First-principles data

At the HSE06 level, AlGaHgSeTe3 (P1, no. 1) shows a calculated density of 5.765 g/cm³, an average distance from each atom to its closest neighbor of 2.558 angstrom, an a of 6.108 angstrom, a unit-cell edge length b of 6.142 angstrom, a lattice parameter c of 7.207 angstrom and an avg. NN distance at the Ga site (4 neighbors) of 2.589 angstrom.
At the HSE06 level, Cd3MgSeS3 (Amm2, no. 38) shows a calculated density of 4.348 g/cm³, an average distance from each atom to its closest neighbor of 2.529 angstrom, an a of 4.172 angstrom, a unit-cell edge length b of 8.344 angstrom, a lattice parameter c of 11.78 angstrom and an average bond length from S to its 4 closest atoms of 2.534 angstrom.
According to PBEsol, ordered GdP0.75Sb0.25 (Cmmm, no. 65) has a calculated density of 7.237 g/cm³, an average distance from each atom to its closest neighbor of 2.849 angstrom, an a of 8.205 angstrom, a unit-cell edge length b of 11.57 angstrom, a lattice parameter c of 4.077 angstrom and an avg. NN distance at the Gd site (6 neighbors) of 2.894 angstrom.
At the HSE06 level, MoNa2OF5 (I4mm, no. 107) shows a calculated density of 2.666 g/cm³, an average distance from each atom to its closest neighbor of 1.989 angstrom, an a of 5.740 angstrom, a lattice parameter c of 9.564 angstrom and an avg. NN distance at the Na site (12 neighbors) of 3.034 angstrom.
At the r2SCAN level, YLaLiC3O9F (P3m1, no. 156) shows a calculated density of 4.045 g/cm³, an average distance from each atom to its closest neighbor of 1.512 angstrom, an a of 4.978 angstrom, a lattice parameter c of 8.298 angstrom, an average bond length from La to its 10 closest atoms of 2.562 angstrom and an average bond length from Y to its 10 closest atoms of 2.483 angstrom.
According to r2SCAN, GaY3 (P4/mmm, no. 123) has a calculated density of 4.920 g/cm³, an average distance from each atom to its closest neighbor of 3.202 angstrom, an a of 3.531 angstrom, a lattice parameter c of 9.108 angstrom and an avg. NN distance at the Ga site (8 neighbors) of 3.093 angstrom.
According to r2SCAN, PdMnSr4O6 (C2/m, no. 12) has a calculated density of 5.658 g/cm³, an average distance from each atom to its closest neighbor of 2.149 angstrom, an a of 5.291 angstrom, a unit-cell edge length b of 12.82 angstrom, a lattice parameter c of 5.292 angstrom and a cell angle beta (conventional cell) of 96.47 °.
According to r2SCAN, PtRu (P-6m2, no. 187) has a calculated density of 17.05 g/cm³, an average distance from each atom to its closest neighbor of 2.709 angstrom, an a of 2.757 angstrom, a lattice parameter c of 4.384 angstrom and an avg. NN distance at the Pt site (12 neighbors) of 2.733 angstrom.
According to r2SCAN, TiYO (P4/nmm, no. 129) has a calculated density of 5.495 g/cm³, an average distance from each atom to its closest neighbor of 2.346 angstrom, an a of 3.414 angstrom, a lattice parameter c of 7.921 angstrom and an avg. NN distance at the Y site (5 neighbors) of 2.423 angstrom.
According to r2SCAN, Mg5ZnSSe2Te3 (Pm) has a calculated density of 3.712 g/cm³, an average distance from each atom to its closest neighbor of 2.563 angstrom, an a of 7.475 angstrom, a unit-cell edge length b of 4.317 angstrom, a lattice parameter c of 10.54 angstrom and a cell angle beta (conventional cell) of 90.85 °.
According to r2SCAN, Ru3Ir (Imm2, no. 44) has a calculated density of 15.06 g/cm³, an average distance from each atom to its closest neighbor of 2.652 angstrom, an a of 2.710 angstrom, a unit-cell edge length b of 8.578 angstrom, a lattice parameter c of 4.700 angstrom and an average bond length from Ru to its 12 closest atoms of 2.683 angstrom.
At the PBEsol level, WBiBaNaO6 (F-43m, no. 216) shows a calculated density of 7.153 g/cm³, an average distance from each atom to its closest neighbor of 2.174 angstrom, an a of 8.447 angstrom and an avg. NN distance at the Bi site (6 neighbors) of 2.302 angstrom.